First-principles data

When Li2PdTe (lithium palladium telluride) (space group P63/mmc) is calculated with DFT (PBE), the net magnetization is 0.0 μB per atom.
We ran r2SCAN meta-GGA on KY2Ti2O5S2 (space group P4/mmm) (remark: the magnetic order is undecided) and found that its net magnetization is 0.1 μB per atom.
When Ruddlesden-Popper Sr3Cr2O7 is calculated with r2SCAN+U, the net magnetization is 0.0 μB per atom.
When K2LiAlH6 (potassium lithium aluminum hydride) (space group R-3m) is calculated with r2SCAN meta-GGA, the net magnetization is 0.0 μB per atom.
When Ba2ZrSnO6 (barium zirconium tin oxide) (space group Fm-3m) is calculated with HSE06 hybrid DFT, the net magnetization is 0.0 μB per atom.
When Mg2ZrBr6 (magnesium zirconium bromide) (space group P3m1) is calculated with rev-vdW-DF2, the net magnetization is 0.0 μB per atom.
When AlBO3 (space group R-3) is calculated with r2SCAN meta-GGA, the net magnetization is 0.0 μB per atom.
When LiFeF4 (lithium iron fluoride) (space group P3121) is calculated with r2SCAN+U (remark: the magnetic order is undecided), the net magnetization is 0.8 μB per atom.
We ran r2SCAN meta-GGA on KNaTa2O6 (potassium sodium tantalum oxide) (space group I4/mmm) and found that its net magnetization is 0.0 μB per atom.
We ran r2SCAN meta-GGA on YOs3P2 (yttrium osmium phosphide) (space group P6/mmm) and found that its net magnetization is 0.0 μB per atom.
When LaAc3Fe4O12 (space group P4/nbm) is calculated with r2SCAN+U, the net magnetization is 0.0 μB per atom.
We ran DFT (PBE) on Ba3Mn2O8 (barium manganese oxide) (space group R-3m) and found that its net magnetization is 0.0 μB per atom.
We ran r2SCAN meta-GGA on Ti2CrB6 (space group P6/mmm) and found that its net magnetization is 0.2 μB per atom.
When NaBaO (sodium barium oxide) (space group P4/nmm) is calculated with r2SCAN meta-GGA, the net magnetization is 0.0 μB per atom.
We ran r2SCAN+rVV10 on TlCuTa2S4 (space group R3m) and found that its net magnetization is 0.0 μB per atom.
We ran vdW-DF-cx on Ba2MgI6 (barium magnesium iodide) (space group P-3) and found that its net magnetization is 0.0 μB per atom.
We ran r2SCAN meta-GGA on Sr2Pt intermetallic (space group Fm-3m) and found that its net magnetization is 0.0 μB per atom.
When Cs2AgIrO5 (cesium silver iridium oxide) (space group Fmm2) is calculated with r2SCAN meta-GGA, the net magnetization is 0.0 μB per atom.
When Mg5Ag (space group I4/mcm) is calculated with r2SCAN meta-GGA, the net magnetization is 0.0 μB per atom.
When BaRe(PO4)2 (space group C2/m) is calculated with r2SCAN meta-GGA, the net magnetization is 0.0 μB per atom.
When Mo3C (molybdenum carbide) (space group R-3c) is calculated with r2SCAN meta-GGA, the net magnetization is 0.0 μB per atom.
When Mn6BeZnC2 (manganese beryllium zinc carbide) (space group Fm-3m) is calculated with r2SCAN meta-GGA, the net magnetization is 1.9 μB per atom.
We ran r2SCAN meta-GGA on ScCd3 (space group P63/mmc) and found that its net magnetization is 0.0 μB per atom.
We ran r2SCAN meta-GGA on Nb3InH (niobium indium hydride) (space group Ama2) and found that its net magnetization is 0.0 μB per atom.
We ran DFT (PBE) on V2AlB6 (vanadium aluminum boride) (space group C2/m) and found that its net magnetization is 0.0 μB per atom.
When MnReN2 (manganese rhenium nitride) (space group P63/mmc) is calculated with r2SCAN meta-GGA, the net magnetization is 0.0 μB per atom.
When NaBi(CO3)2 (space group P-42m) is calculated with r2SCAN meta-GGA, the net magnetization is 0.0 μB per atom.
When RbXeF5 (space group Cmcm) is calculated with r2SCAN meta-GGA, the net magnetization is 0.0 μB per atom.
When Ba3VO3(BO3) (space group P21) is calculated with r2SCAN meta-GGA, the net magnetization is 0.0 μB per atom.
When FeOF (space group P31m) is calculated with r2SCAN+rVV10, the net magnetization is 0.6 μB per atom.
When Rb2NaHoF6 (rubidium sodium holmium fluoride) (space group I4/m) is calculated with r2SCAN meta-GGA (remark: 4f moments left out), the net magnetization is 0.0 μB per atom.
When AcRh (space group Fm-3m) is calculated with r2SCAN meta-GGA, the net magnetization is 0.0 μB per atom.